Formula & Space group & Case & Method & Remark & Result & measured \\
\hline
(11-20) Pt2NiAg surface & R-3m & t_film = 5.5 Å & HISS & - & computed band gap 0.00 eV & - \\
CaMo2O4 & Cmcm & neutral Mo vacancy, 42-site supercell & HSE12 & - & density of states within about 0.4 eV of the Fermi level 0.133 states/eV per atom & - \\
(0 1 0) HfSiC2 surface & Pmc2_1 & t_film = 12.4 Å & HSE06 & - & computed band gap 0.95 eV & - \\
(1 0 0) Co2Pt2Ni3 surface & C2/m & t_film = 8.0 Å & BEEF-vdW & doubtful: it includes the strain energy of another functional's geometry & surface energy 2.26 J/m² & - \\
Mg6Sb2N & Fm-3m & - & r²SCAN & - & density 3.856 g/cm³; mean distance to the nearest neighbour 2.371 Å; lattice constant a 8.857 Å; mean distance from Sb to its 12 nearest neighbours 3.132 Å & - \\
Zr5Ga3 & - & thin (101)-oriented layer, around 7 angstroms thick, outermost gallium swapped out for indium & PBEsol & - & work function 3.86 eV & - \\
La3GeSe2 & C2/m & Sb substituting for Ge, 1 in 5 & v2-sregTM & - & density of states within about 0.4 eV of the Fermi level 0.393 states/eV per atom & - \\
Hf2Pt3S7Se3 & - & neutral Se vacancy (site 1 of 3) in a sheet, 30-site supercell & HSE06 & doubtful & ionization potential 5.78 eV & - \\
In3Se & R-3m & (11-20) surface, 5.9 Å film & vdW-DF3-opt1 & doubtful: it includes the strain energy of another functional's geometry & surface energy 0.44 J/m² & - \\
ordered In0.375Ga0.375Al0.25Sb & Cm & neutral Sb vacancy (next to 4 Ga), 48-atom simulation cell, with respect to the elemental phases & r²SCAN & doubtful & formation energy 3.30 eV & - \\
AgZnGaS3 & P1 & - & r²SCAN & - & lattice constant a 3.796 Å; lattice constant b 5.662 Å; lattice constant c 6.736 Å; density 4.505 g/cm³; mean distance to the nearest neighbour 2.317 Å; mean distance from Ga to its 4 nearest neighbours 2.298 Å & - \\
Si8C7Ge & Amm2 & - & optB88-vdW & - & computed gap between filled and empty levels 0.075 eV & - \\
Mg6LaCu2 & P4/mmm & Ca on the Mg site (site 2 of 3), on 1 of 24 sublattice sites & PBEsol & - & density of states within about 0.4 eV of the Fermi level 0.566 states/eV per atom & - \\
(1 0 0) InCu3Au4Sn4 surface & C2/m & t_film = 13.2 Å & PBEsol & - & work function 4.48 eV & - \\
silver astatide (AgAt) & F-43m & (1 1 0) surface, t_film = 7.0 Å & r2SCAN+D3(BJ) & - & surface energy 0.18 J/m² & - \\
fluorite-type purple plague & - & - & PBEsol & - & density of states within about 0.4 eV of the Fermi level 0.295 states/eV per atom & - \\
Te4AsP3S2 & Cm & - & HSE06+D3(BJ) & - & formation energy 0.05 eV per atom & - \\
tantalum (Ta) & P6_3/mmc & (0001) surface, t_film = 5.0 Å & r²SCAN & - & computed band gap 0.00 eV & bulk Ta (phase not stated): band gap 0 eV (a metal, no gap) \\
Mo2GaC MAX phase & - & Ta on the Mo site, on 1 of 16 sublattice sites & PBEsol & - & density of states within about 0.4 eV of the Fermi level 0.573 states/eV per atom & - \\
ScNi7 & P-6m2 & neutral Ni vacancy (site 1 of 3), 24-site supercell & HSE06 & - & density of states within about 0.4 eV of the Fermi level 0.264 states/eV per atom; spin polarisation near the Fermi level -25.49 %; net spin moment of the cell 12.54 μB; largest spin moment on one atom 0.903 μB & - \\
ordered Sn0.5Ge0.5Se2 & Pc & neutral Ge interstitial, 36-atom simulation cell, with respect to the elemental phases & PET-MAD-S 1.6 (machine-learned potential) & - & formation energy 1.51 eV & - \\
BaCuPd2O4 & Ama2 & - & MACE-MPA-0 (machine-learned potential) & - & shear modulus (Hill average) 55.69 GPa; Young's modulus (Hill average) 145.9 GPa; highest zone-centre vibration of the computed cell 476.9 cm⁻¹; energy of mixing from BaCu3O4 and BaPd3O4 in the Pm-3n structure -2.828 meV/atom; Poisson's ratio (Hill average) 0.310; longitudinal speed of sound in a polycrystal 5.222 km/s & - \\
(11-20) CuZnAs surface & P6_3mc & t_film = 8.2 Å & r2SCAN+SOC & doubtful: it includes the strain energy of another functional's geometry & surface energy 0.78 J/m² & - \\
(10-10) Ba2Ca7 surface & P-31m & t_film = 11.9 Å & optB88-vdW & - & density of states within about 0.2 eV of the Fermi level 1.295 states/eV per atom & - \\
plutonium triiodide (PuI3) & Cmcm & ultrathin sheet, 1-layer slab & rVV10 & - & mean distance to the nearest neighbour 3.200 Å; height between the outermost atoms 4.992 Å; lattice constant a 4.243 Å; lattice constant b 10.04 Å & - \\
Ba2SiSeS4 & Cm & - & r²SCAN & doubtful & mean electron effective mass 0.71 electron masses & - \\
Sc2SbTe & P4/mmm & Se on the Te site, on 1 of 8 sublattice sites & r²SCAN & - & density of states within about 0.4 eV of the Fermi level 0.480 states/eV per atom & - \\
(10-10) MgFe2 surface & P6_3/mmc & t_film = 12.4 Å & r²SCAN & - & density of states within about 0.2 eV of the Fermi level 0.654 states/eV per atom; spin polarisation near the Fermi level -52.84 %; largest spin moment on one atom 3.030 μB & - \\
IrPdCuGa & F-43m & neutral Cu antisite on the Ga site, 32-site supercell & r²SCAN & - & mean outward shift of the defect site's first shell of neighbours 0.014 Å; largest shift of a host atom 0.037 Å & - \\
(10-11) ScCr6Ge6 surface & P6/mmm & t_film = 11.5 Å & r2SCAN+rVV10 & doubtful: the cells may be in different spin or electronic states, so their differences needn't come from the stated change & work function 4.70 eV & - \\
Ba3Sr3Ca & P63/m & (0001) surface, 13.7 Å film & PBEsol & - & surface energy 0.39 J/m² & - \\
(0 1 0) Co4Pt3Ni surface & Immm & t_film = 3.7 Å & r²SCAN & - & density of states within about 0.2 eV of the Fermi level 0.756 states/eV per atom; spin polarisation near the Fermi level -65.28 %; largest spin moment on one atom 2.244 μB & - \\